α-AlF3(01-12), five-coordinated site, reaction AlI3* → Al vacancy + AlI3(g) at a top Al atom (originally bonded to 5 F), 1.92 nm² surface cell / rev-vdW-DF2//r²SCAN+rVV10 (remark: not checked against measurements; a state may be metastable) / desorption energy (E_des) of the etch product: 2.15 eV